WCl<sub>5</sub> on clean Cu(111), molecular adsorption, coverage 1.14 nm⁻² by r2SCAN+rVV10 => minimum W-Cu distance between adsorbate W and surface Cu 2.55 Å, minimum Cl-Cu distance between adsorbate Cl and surface Cu 2.35 Å, largest adsorption-induced change in W-Cl bond length 0.274 Å